Computed values

Task: estimate the optB88-vdW result for a (11-20) film of BaNiF6 (about 11 Å thick).
Answer: E_vac − E_CBM 7.26 eV

Q: What does r2SCAN give for the (100) surface of BaBiS2F [P4/nmm] (4.2 Å film)?
A: The E_vac − E_CBM is 4.23 eV.